{"formula": "MoH2Cp2 adsorbed on Mo(111)", "xc": "rev-vdW-DF2", "remark": "this method missed its lab check on binding energies; some starts fell apart, so it may be short-lived", "harmonic free energy of adsorption at 10 Pa (200 °C) [eV]": -2.45, "harmonic free energy of adsorption at 10 Pa (300 °C) [eV]": -2.17, "harmonic free energy of adsorption at 10 Pa (400 °C) [eV]": -1.88}
{"formula": "Ge on B's site in free-standing monolayer h-BN", "xc": "HSE06", "most stable charge with Fermi level in mid gap [e]": 0.00, "highest stable charge [e]": 1, "lowest stable charge [e]": -1}
{"formula": "monoclinic HfO2", "case": "substitutional phosphorus impurity at the hafnium site, charge +1, P relaxed off the site, no free-carrier scattering, 1e20 defects/cm³, averaged over directions", "xc": "HSE06 (partly with r2SCAN force constants) + T-matrix and Boltzmann transport", "remark": "the same calculation in r2SCAN missed its lab check on dopants that give free carriers; the defect's scattering is probably a little low; the host's anharmonic force constants fit less well than usual", "reduction of the lattice thermal conductivity at 300 K [%]": 33, "added thermal resistivity at 300 K [m K/kW]": 38}
{"formula": "isolated neutral Li–W atom pair", "case": "lowest electronic state found, head-on collision, by centre-of-mass energy", "xc": "scalar-relativistic MP2", "remark": "not checked against measurements; lacks spin-orbit coupling, which matters here; less sure, as one determinant describes the pair poorly", "distance of closest approach (at 1 eV) [Å]": 1.781, "distance of closest approach (at 3 eV) [Å]": 1.607}
{"formula": "α-cristobalite SiO2(101) surface with 4.9 single silanol groups per nm²", "case": "F atom (bonded to Si of the surface) of reacted PF5 (split into F4HOP (with OH from the slab, with no bond to the surface) and F (on Si)), coverage 0.61 per nm²", "xc": "HSE06 ΔSCF on r2SCAN+rVV10 geometries", "remark": "its lab check passed, but had no case like this; other products may be lower", "core-level F 1s binding energy (from the vacuum level of the adsorbate-free surface, calibrated to one measured line) [eV]": 692.41}
{"formula": "oxygen vacancy near the a-Al2O3/a-SiO2 interface", "case": "2.1 Å into the amorphous Al2O3 from interface 2, at a site bonded to 3 Al", "xc": "HISS", "remark": "one site in one model; includes a wider rearrangement of the stack; not converged with the cell's size; a lower structure may be missing; the same calculation in HSE06 missed its lab check", "effective correlation energy U (charge +1) [eV]": -1.12}
{"formula": "amorphous ZrO2", "case": "reaction Zr-O + H2 → Zr-H + H-O of one molecule with one Zr-O bond, at one 2.12 Å bond picked as typical, with the attacked Zr bonded to 7 O, and the leaving O to 3 Zr at angles of 107° and 108° to the bond", "xc": "r2SCAN on r2SCAN+rVV10 geometries", "remark": "barely checked against measurements; a learned potential made the glass; other bonds change too; probably about 0.2 eV too low, to judge by coupled cluster on molecules; the search is unsure in glasses with a metal; the attacked bond doesn't fully break", "transition-state energy (relative to the free gas and the empty glass) [eV]": 2.43, "activation barrier (from the molecule's lowest state beside the bond) [eV]": 1.08}
{"formula": "amorphous In-Ga-Zn oxide (In:Ga:Zn = 1:3:2)", "case": "O atom (bonded to 1 In, 1 Ga and 1 Zn; 2.70 Å from the defect) at an O vacancy holding two H (charge +2; as one H on metal and a hydroxyl; the missing O was bonded to 1 Ga and 3 Zn; nearest metals Ga at 1.7 Å, Zn at 2.1 Å, Zn at 2.2 Å, Zn at 2.7 Å and Ga at 3.0 Å)", "xc": "LAK on r2SCAN geometries", "remark": "such values missed their lab check; a learned potential made the glass; includes a lasting rearrangement of the glass", "quadrupole coupling C_Q of ¹⁷O [MHz]": 3.93}
{"formula": "clean Si(001) 2×1", "case": "reaction SnH4(g) → SnH3* + H* (dissociative adsorption) at neighbouring atoms of two dimers in one row (bare Ge and bare Ge), 2.36 nm² cell", "xc": "rev-vdW-DF2//r2SCAN+rVV10", "remark": "r2SCAN+rVV10 missed its lab check on barriers; a barrierless path may exist; a state with two lone dangling bonds may have a lower, spin-polarized form", "activation barrier (from the adsorbed state) [eV]": 0.19, "transition-state energy (relative to the separated reactants) [eV]": -0.30, "reverse barrier [eV]": 1.10}
{"formula": "acac_ad + H2O_ad → Hacac_ad + OH_ad on the (111) surface of Rh", "case": "Hacac: acetylacetone (enol), acac: acetylacetonate", "xc": "RPBE//rev-vdW-DF2", "remark": "not checked against measurements", "reaction energy (each species adsorbed separately) [eV]": 0.30}
{"formula": "amorphous InGaZnO4 of low density (5.53 g/cm³)", "case": "O atom (bonded to 1 Ga and 2 Zn; to 1 Ga and 3 Zn without the defect; 3.80 Å from the defect) at interstitial H (charge -1; as H on metal; nearest metals Zn at 1.8 Å, In at 1.9 Å, Zn at 2.5 Å, Ga at 2.8 Å and In at 3.1 Å)", "xc": "r2SCAN", "remark": "such values missed their lab check; a learned potential made the glass; usually not the lowest form at this charge", "quadrupole coupling C_Q of ¹⁷O [MHz]": 4.67, "field-gradient asymmetry η": 0.46}
{"formula": "Co(0001) (clean surface)", "case": "surface Co atom (bonded to 9 Co, and to 2 C of the adsorbate; 0.2 Å above the adsorbate-free surface's top heavy atom) beside reacted AlEt3 (split into C4H10Al (on Co) and C2H5 (on Co)), coverage 1.19 per nm²", "xc": "RPBE ΔSCF on r2SCAN+rVV10 geometries", "remark": "its lab check passed, but had no case like this; its calibration, in a metal, may not carry over; other products may be lower; about the mean of a spin-split line", "core-level Co 2p3/2 binding energy (from the Fermi level, calibrated to one measured line) [eV]": 778.17}
{"formula": "H/Cu(100)", "case": "1.7 H atoms/nm², most stable site", "xc": "rev-vdW-DF2", "remark": "this method missed its lab check on pure metals", "adsorption energy (H taken from gaseous ½ H2, negative if exothermic) [eV]": -0.10}
{"formula": "OH adsorbed on GaN(0001), with OH on three in four of the top Ga atoms and H2O on the rest", "case": "coverage 0.95 per nm², intact", "xc": "r2SCAN+rVV10", "remark": "a self-trapped state could be lower; the gap nearly closes, so it's sensitive to the cell and method; the slab has an unscreened polarization field; the surface is metastable, as it has a lower form; at best metastable, as a reacted form is lower in r2SCAN+rVV10; a bond of the surface opens", "shortest bond from adsorbate O to surface Ga [Å]": 2.02, "largest change in O-H bond length on adsorption [Å]": -0.011}
{"formula": "oxygen vacancy near the a-Al2O3/a-InGa3Zn2O8 interface", "case": "4.9 Å into the amorphous InGa3Zn2O8 from interface 1", "xc": "HISS", "remark": "one site in one model; the glass itself may hold the carrier; a lower structure may be missing; the same calculation in HSE06 missed its lab check", "transition level above valence band of amorphous InGa3Zn2O8 (+2/0) [eV]": 3.31}
{"formula": "gas-phase dissociation PH2Ph → PH2 + Ph", "xc": "B2GP-PLYP-D3(BJ)//ωB97X-D3(BJ)", "remark": "not checked against measurements", "bond dissociation energy at 0 K [eV]": 3.50}